Computed values

Within DFT (r2SCAN), LiCaH in P4/nmm, No. 129 is found to have a mean energy to give off all its H2 of 2.02 eV per molecule and a mass that it can give off as H2 of 2.10 %. Within DFT (r2SCAN), NaBaAlH6 in Pnma, No. 62 is found to have a mean energy to give off all its H2 of 1.05 eV per molecule and a mass that it can give off as H2 of 3.13 %. Within r²SCAN+rVV10, Na3AlH6 in P21/c is found to have a mean energy to give off all its H2 of 0.95 eV per molecule.